According to r2SCAN, NbO₄Tl (No. 15) has a heat of formation of -2.0 eV/atom.

At the HSE06 level, O₆Sb₂Sn (No. 162) shows a heat of formation of -1.3 eV/atom.

At the r²SCAN+rVV10 level, ClInLa₂Se₄ (No. 26) shows a heat of formation of -1.9 eV/atom.

According to r2SCAN, Cs₂PtSb₂ (No. 65) has a heat of formation of -0.6 eV/atom.